At the LDA level, ZrW2Te6 (space group P-31m) shows a formation enthalpy of -0.2 eV atom⁻¹.

According to WC, the (100) surface of LaPtGe3 (space group I4mm) (9.0 Å film) has a workfunction of 3.9 eV.

According to r²SCAN+SOC, orthorhombic Sr2AgGa (space group Amm2, No. 38) has a density of states within about 0.2 eV of the Fermi energy of 0.774 states/eV per atom and a mean carrier speed at the Fermi energy of 4.167 10⁵ m/s.

According to PBEsol, monoclinic Ga3AlP2Sb2 (space group Cm, No. 8) has a density of states within about 0.4 eV of the Fermi energy of 0.063 states/eV per atom.

At the PBEsol level, a neutral molybdenum-on-titanium antisite in orthorhombic TiMoSi (space group Pnma, No. 62) (24 atoms/cell) shows a density of states within about 0.4 eV of the Fermi energy of 0.596 states/eV per atom.

According to r2SCAN, monoclinic Ba3SrHf2Se8 (space group Pm, No. 6) has a computed bandgap energy of 2.5 eV.

According to HISS, RhPt2CuNi4 (space group I4/mmm) has a computed bandgap energy of 0.0 eV.

At the HISS level, a (10-10) slab of hexagonal VIrGa (space group P-62m, No. 189) (thickness t = 6.2 Å) shows a computed bandgap energy of 0.0 eV.

According to GFN1-xTB (tight binding), a substitutional palladium impurity at the titanium site in anatase TiO2 (on 1 of 10 sublattice sites) has a computed widest band gap in the vicinity of the Fermi level of 1.727 eV and a computed HOMO-LUMO gap of 1.727 eV. In the lab, undoped TiO2 (anatase, I41/amd) shows a band gap of 3.2 eV (bulk value).

At the r²SCAN+D4 level, a two-dimensional (2D) nanosheet of monoclinic ordered GaSe0.5S0.5 (space group P2/m, No. 10) (number of layers: 2) shows an electron effective mass of 0.22 m₀.

According to MACE-MPA-0 (machine-learned potential), Ag substituting for Pt in PtCu6 (space group R-3m) (1 in 4) has a substitutional energy of 0.8 eV.

According to r2SCAN, a neutral niobium-on-molybdenum antisite (next to 3 S and 3 Se) in monoclinic Nb2Mo3S7Se3 (space group Cm, No. 8) (45 atoms/cell) (remark: doubtful: the average over energy may be far from the value at the Fermi level itself, and can even change the other way) has a density of states within about 0.4 eV of the Fermi energy of 0.324 states/eV per atom.

According to PET-OMat-S (machine-learned potential), a substitutional lithium impurity at the sodium site in orthorhombic CsNa2As (space group Pmmn, No. 59) (on 1 of 16 sublattice sites) has a substitutional energy of -0.2 eV.

According to HSE12, a substitutional magnesium impurity at the scandium site (site 2 of 2) in tetragonal Sc4ZrPd5 (space group P4/mmm, No. 123) (5% Mg substitution) (remark: doubtful: the cell isn't fully relaxed) has a density of states within about 0.4 eV of the Fermi energy of 0.523 states/eV per atom.

At the WC level, a substitutional silicon impurity at the aluminum site in cubic Ta3Al2C (space group P4132, No. 213) (on 1 of 8 sublattice sites) (remark: doubtful: it includes the strain energy of another functional's geometry) shows a substitutional energy of 0.1 eV.

According to PBEsol, a substitutional selenium impurity at the sulfur site (4-fold site) in tetragonal RuCo8S8 (space group I4/mmm, No. 139) (on 1 of 16 sublattice sites) has a substitutional energy of 0.8 eV.